Computed values

Cu2HgSiSSe3 (#8), (010) surface plane, t_film = 8.0 Å by LDA => calculated lowest direct bandgap 1.185 eV
Ca2Pt3CuAl4 (P-4m2), neutral Al-on-Pt antisite (4-fold site), 30-atom cell by HSE12 => near-Fermi-level density of states (DOS, window half-width ≈ 0.4 eV) 0.358 states/eV per atom
InAl5P3Sb3 (#156) by TPSSh => calculated largest energy gap near the Fermi level 0.384 eV, calculated highest occupied to lowest unoccupied eigenvalue gap 0.384 eV
CrAlSe3 (#36) by vdW-DF-cx (remark: doubtful: it includes the strain energy of another functional's geometry) => formation energy from the elements -0.67 eV atom⁻¹
strontium titanate (SrTiO3) (#74), nitrogen substitutional on oxygen (5-fold site), x_N = 4.17% by HSE06 => calculated highest occupied to lowest unoccupied eigenvalue gap 1.751 eV, cell spin magnetic moment 1 μ_B, highest spin moment of any atom 0.535 μ_B
BaIn2Ga (#38), (010) surface plane, t_film = 12.6 Å by HSEsol => near-Fermi-level density of states (DOS, window half-width ≈ 0.2 eV) 0.371 states/eV per atom
Y8Si3PTe4 (#166), gadolinium substitutional on yttrium (next to 3 Si and 3 Te), 1 of 16 replaced by PBEsol => near-Fermi-level density of states (DOS, window half-width ≈ 0.4 eV) 0.251 states/eV per atom, near-E_F spin polarization -4.62 %, cell spin magnetic moment 6.961 μ_B, highest spin moment of any atom 6.968 μ_B
Pt5Cu7 (#12), (010) surface plane, t_film = 12.1 Å by r2SCAN+SOC (remark: doubtful: it includes the strain energy of another functional's geometry) => specific surface energy 1.79 J m-2
ZrAuGa2 (P4/mmm) by r2SCAN+SOC => near-Fermi-level density of states (DOS, window half-width ≈ 0.4 eV) 0.361 states/eV per atom
Mo4Se5Te3 (#8), sulfur substitutional on selenium (site 1 of 5), x_S = 5% by HSE06+D3(BJ) => calculated largest energy gap near the Fermi level 1.171 eV, calculated highest occupied to lowest unoccupied eigenvalue gap 1.171 eV
Fe2Ir (C2/m), (001) surface, 5.8 Å film by HSE06 => near-Fermi-level density of states (DOS, window half-width ≈ 0.2 eV) 0.466 states/eV per atom, near-E_F spin polarization -33.66 %, highest spin moment of any atom 3.356 μ_B
Na3Sr3Sb2Bi (P-62m) by PBEsol => Θ_D (elastic) 229.7 K